At the r2SCAN on HSE06 geometries level, F on O's site next to Ti on Hf's site in HfO2 (space group Pca21) (charge -1, spin 1, on the O site with 3 Hf at a mean 2.10 Å, about C1 symmetry, nucleus: O with 3 Hf at 2.09 to 2.18 Å and 1 Ti at 2.23 Å, 2.23 Å from the atom with the most spin) (remark: the electron may be partly the host's own) shows an eQV_zz/h at the ¹⁷O nucleus of -1.20 MHz and an atomic spin population (Voronoi partitioning) of 0.037 electrons.

According to HSE06 on r2SCAN geometries, an O atom (bonded to 1 In and 3 Ga; 3.07 Å from the defect) at an O vacancy (charge 0; the missing O was bonded to 3 Ga; nearest metals Ga at 1.5 Å, Ga at 1.5 Å, Ga at 2.4 Å, Ga at 3.0 Å and Ga at 3.0 Å) in indium gallium oxide (amorphous, 1 In per 2 Ga) (remark: such values missed their lab check; a learned potential made the glass) has a ¹⁷O quadrupolar coupling constant C_Q of 3.20 MHz.